Simulation summary

Q: What does r2SCAN-D4//ωB97X-D3(BJ) give for the gas-phase dissociative electron attachment e⁻ + Ge(OMe)4 → Ge(OMe)3⁻ + OCH3 (remark: not checked against measurements)?
A: The thermochemical threshold Eth(0 K) is 1.11 eV.

Q: What does RPBE on rescaled r2SCAN geometries give for a free-standing 3.04 nm thick (110) film of Ta (Im-3m) (13 atomic layers, 300 K, current along [1-1-1]) (remark: not checked against measurements; a lower magnetic state may have been missed)?
A: The ballistic conductance per unit width G/W is 53.3 G₀/nm, the area-specific ballistic conductance G_bal/A is 1.34 ×10¹⁵ S/m², the per-area ballistic conductance ratio (G/A)/(G/A)_bulk is 0.796 and the fraction of bulk conductivity at the same constant scattering time is 0.660.

Q: What does r2SCAN+rVV10//rev-vdW-DF2 give for the reaction Al(C2H5)(acac)* → Al(C2H5)* + acac* on Al-terminated θ-CuAl2(001) (acac: acetylacetonate) (remark: this method puts whole depositions too far uphill; the surface itself rearranges)?
A: The reaction energy with each species adsorbed separately is 0.51 eV.

Q: What does optB88-vdW//rev-vdW-DF2 give for CNH2 on the (0001) surface of cobalt (remark: the same calculation in rev-vdW-DF2 missed its lab check)?
A: The formation energy relative to CH4(g), NH3(g) and H2(g) is 1.06 eV.

Task: estimate the r2SCAN+rVV10 on rescaled rev-vdW-DF2 geometries result for a single substitutional Al impurity in the surface plane of Rh(100) (remark: the same calculation in rev-vdW-DF2 missed its lab check on pure metals).
Answer: substitutional formation energy E_form (Al supplied by solid aluminum, Rh removed to solid rhodium) -2.08 eV and segregation energy relative to the equivalent site 3.7 Å below the surface (negative if this site is favored) -0.34 eV

Q: What does rev-vdW-DF2 give for the reaction CH3CO* → CH3C* + O* on Ir(211) (remark: this method missed its lab check)?
A: The transition-state energy relative to the adsorbed reactant is 1.24 eV.

Task: estimate the r2SCAN ΔSCF on HSE06 geometries result for the mean line of the regular O atoms inside the amorphous ZrO2 in a stack of ZrO2/SiO2 gate stack on Si(001) (remark: one small model of the interface; includes this model's interface dipole).
Answer: shift in oxygen 1s binding energy from the average for atoms inside the amorphous SiO2 layer atop the channel -1.60 eV

Q: What does ωB97M-V/SMD//B3LYP-D4 give for the aqueous cleavage of the Si-O bond of SiF3-OSiH3 (a cluster model of SiO2) by HCl (3 further explicit waters, etchant at 1 mol/L, its parts already together, associative path) (remark: this method missed its lab check)?
A: The Eel(reactant complex) − Eel(separated reactants) is -29.1 kJ/mol, the relative electronic energy of TS1 (Si–O bond forming, separated reactants = 0) is -17.3 kJ/mol, the first-intermediate (adduct) electronic energy relative to the free reactants is -29.5 kJ/mol, the electronic energy of the hydrogen-transfer transition state (TS2) referenced to the infinitely separated reactants is 3.4 kJ/mol, the E_elec rel. to isolated reactants (2nd intermediate, adduct) is -23.6 kJ/mol and the electronic energy of the third transition state relative to the separated reactants (Si-Cl forms and 2 H transfers) is 4.0 kJ/mol.